* WMoS4, ultrathin sheet: GGA-PBE ionization energy 5.8 eV
* BaSeO3 in P21/m: HSE06@PBE computed band gap 5.1 eV
* InAlO3 in P6_3/mmc, (0001)-plane biaxial strain: +0.75%: HSE06@PBE computed smallest direct gap 4.282 eV
* BiAsSe2Te, sheet: GGA-PBE lattice constant a 4.072 Å, mean distance to the nearest neighbour 2.821 Å, height between the outermost atoms 7.062 Å, shortest distance from Te to its first shell of neighbours 2.993 Å, longest distance from Te to its first shell of neighbours 3.261 Å
* FeTeS in Pmn2_1, strained +2.25% in shear between [001] and [100]: GW (G0W0 from PBE) computed band gap 0.7 eV
* Ni3AgAl4 in Cmmm, with the lattice vectors of Ni3AgZn4: GGA-PBE computed band gap 0.0 eV
* Nb2VRe in P2/m, -1% axial strain in the [010] direction: rev-vdW-DF2 density of states within about 0.2 eV of the Fermi level 0.740 states/eV per atom, mean Fermi velocity 5.207 10⁵ m/s
* L12 Pt3Ga: r2SCAN meta-GGA (remark: without LO-TO splitting) highest zone-center phonon frequency 194 cm-1
* NaLiGa2Se4 in C222_1, uniaxial [010] strain of +1.5%, laterally clamped: GGA-PBE hole mass (harmonic mean over directions) 0.707 m_e
* NaNbCl6, ultrathin sheet: HSE06@PBE computed band gap 4.0 eV
* wurtzite GaN in P6_3mc: GGA-PBE static dielectric constant 11; vs measured: static permittivity = 9 (300 K)
* LaYH6O6 in P-6: GGA-PBEsol density 4.299 g/cm³, mean distance to the nearest neighbour 1.192 Å, lattice constant a 6.365 Å, lattice constant c 3.632 Å, mean distance from the La site to its 6 nearest neighbours 2.523 Å
* NbCo2Ni in P4/mmm: r2SCAN+rVV10 formation energy -0.1 eV/atom
* Hf3ZrO8 in P1, strained +3% in shear between [010] and [001]: GGA-PBEsol mean electron effective mass 1.36 m_e
* GeSc4Te7 in P-3m1: optB88-vdW mean electron effective mass 0.63 m_e
* Cs3RbF4 in Cmmm, +1.5% axial strain in the [100] direction: GGA-PBE computed smallest direct gap 5.242 eV